DFT results

monoclinic Ga2NP in Cm, #8, point defect V_Ga⁰ (site 1 of 4), 32-atom cell, from the pure elements by PET-MAD-S 1.6 (machine-learned potential) => defect formation energy 2.66 eV
tetragonal PbSr4Se5 in I4/m, #87, point defect V_Sr⁰, 30-atom cell, from the pure elements by DFT-PBEsol => defect formation energy 6.42 eV
Hf2ZrIrAu2Al3 in Amm2, neutral Au vacancy, 36-atom cell, from the pure elements by OFR2 (remark: doubtful: it includes the strain energy of another functional's geometry) => defect formation energy 3.29 eV
tetragonal ordered W0.75Mo0.25Si2 in P4/mmm, #123, point defect Mo_W⁰ (site 2 of 2), 48-atom cell, from the pure elements by MACE-MPA-0 (machine-learned potential) => defect formation energy -0.42 eV
Hf2Pt9Bi in P4/mmm, neutral Pt vacancy (site 1 of 4), 24-atom cell, from the pure elements by optPBE-vdW (remark: doubtful: it includes the strain energy of another functional's geometry) => defect formation energy 0.24 eV
tetragonal Al2GaInP4 in P-4m2, #115, point defect V_Al⁰ (site 2 of 3), 32-atom cell, from the pure elements by r2SCAN+D4 => defect formation energy 4.26 eV
tetragonal Ir2Nb2Ca in I4/mmm, #139, point defect V_Nb⁰, 25-atom cell, from the pure elements by DFT-PBEsol => defect formation energy 2.60 eV
orthorhombic Al3Ga3InSb7 in Imm2, #44, point defect Al_Ga⁰ (site 2 of 3), 28-atom cell, from the pure elements by DFT-r2SCAN => defect formation energy -0.08 eV
hexagonal Ni3Co4 in P63/m, #176, point defect V_Co⁰ (next to 9 Co and 3 Ni), 28-atom cell, Ni-rich by MACE-MPA-0 (machine-learned potential) => defect formation energy 1.68 eV
tetragonal Pt6YMg in P4/mmm, #123, point defect Y_Pt⁰ (next to 4 Mg and 8 Pt), 32-atom cell, from the pure elements by OFR2 (remark: doubtful: it includes the strain energy of another functional's geometry) => defect formation energy -1.57 eV
tetragonal Sn2Pt9Hf in P4/mmm, #123, point defect V_Pt⁰ (site 3 of 4), 24-atom cell, from the pure elements by r2SCAN+rVV10+SOC (remark: doubtful: it includes the strain energy of another functional's geometry) => defect formation energy 1.16 eV
rhombohedral Co7Hf4Ge3Si3 in R3m, #160, point defect V_Hf⁰ (12-fold site), 34-atom cell, from the pure elements by SevenNet-0 (machine-learned potential) => defect formation energy 3.28 eV
SrTaNO2 in Pm, neutral O vacancy (site 2 of 6), 30-atom cell, from the pure elements by BLYP (remark: doubtful: it includes the strain energy of another functional's geometry) => defect formation energy 5.99 eV
tetragonal ZnRhRuTi in P4mm, #99, point defect V_Ti⁰, 32-atom cell, from the pure elements by DFT-HSE06 (remark: doubtful: it includes the strain energy of another functional's geometry) => defect formation energy 5.62 eV
cubic RuNb3 in Fm-3m, #225, point defect H_i⁰, 32-atom cell, from the pure elements by MS0 (remark: doubtful: it includes the strain energy of another functional's geometry) => defect formation energy 0.07 eV
tetragonal Sr8Sb5Te in I-4, #82, point defect V_Sr⁰ (site 1 of 2), 28-atom cell, from the pure elements by DFT-r2SCAN => defect formation energy 3.83 eV
tetragonal CoRu2Cr in P4/mmm, #123, point defect Ru_Co⁰, 32-atom cell, from the pure elements by r2SCAN+rVV10 (remark: doubtful) => defect formation energy 0.02 eV
tetragonal Cu4Ca2Si3P in P4mm, #99, point defect V_Cu⁰ (next to 2 P and 2 Si), 30-atom cell, from the pure elements by DFT-HSE06 (remark: doubtful: it includes the strain energy of another functional's geometry) => defect formation energy 1.15 eV
tetragonal ZnHg4SeTe4 in I-4, #82, point defect Te_i⁰, 30-atom cell, from the pure elements by r2SCAN+SOC (remark: doubtful: it includes the strain energy of another functional's geometry) => defect formation energy 1.64 eV
RhPd14Ag in Amm2, neutral Rh-on-Pd antisite (site 3 of 7), 48-atom cell, from the pure elements by DFT-PBEsol => defect formation energy 0.25 eV
rhombohedral Al2Ga5As6Sb in R3m, #160, point defect Sb_i⁰, 42-atom cell, from the pure elements by DFT-PBEsol (remark: doubtful: it relaxed to a cell whose proportions differ from the given one's by over 8%) => defect formation energy 3.29 eV
tetragonal In4Y3Sr in P4/mmm, #123, point defect Y_Sr⁰, 32-atom cell, from the pure elements by MACE-MPA-0 (machine-learned potential) => defect formation energy -0.31 eV
tetragonal RhMoZr2 in P4/mmm, #123, point defect V_Rh⁰, 32-atom cell, from the pure elements by r2SCAN+D3(BJ)-ATM+SOC (remark: doubtful: it includes the strain energy of another functional's geometry) => defect formation energy 2.53 eV
Ti4Nb3 in P21/m, neutral Ti-on-Nb antisite (site 1 of 3), 28-atom cell, Nb-rich by PET-OMAD-S (machine-learned potential) => defect formation energy -0.02 eV